First-principles data

Compound	Space group	System	Functional	Remark	Ordinary weak-field Hall coefficient at 295 K (negative if electron-like) (field along a) [×10⁻¹⁰ m³/C]	Ordinary weak-field Hall coefficient at 295 K (negative if electron-like) (field along c) [×10⁻¹⁰ m³/C]	Ordinary weak-field Hall coefficient at 295 K (negative if electron-like) (averaged over directions) [×10⁻¹⁰ m³/C]
hexagonal Hf5 Sn4	P6$_3$/mcm	r2SCAN structure	r2SCAN + Boltzmann transport with a constant relaxation time	this method missed its lab check on Hall coefficients for a constant mean free path; so anisotropic that a polycrystal's value can lie far from the mean	2.00	1.42	1.80
tetragonal La1 Rh1 Si3	I4mm	r2SCAN structure	HSE06 + Boltzmann transport with a constant relaxation time	the same calculation in r2SCAN missed its lab check on Hall coefficients for a constant mean free path	1.09	4.06	2.08
hexagonal K1 Sn2	P6$_3$/mmc	r2SCAN structure	r2SCAN + SOC + Boltzmann transport with a constant relaxation time	the same calculation in r2SCAN missed its lab check on Hall coefficients for a constant mean free path	-0.143	-4.06	-1.45
C14 Laves phase YRe$_2$	-	r2SCAN structure	r2SCAN + SOC + Boltzmann transport with a constant relaxation time	the same calculation in r2SCAN missed its lab check on Hall coefficients for a constant mean free path; the mean Hall coefficient's sign depends on the scattering that is assumed	2.14	6.77	3.68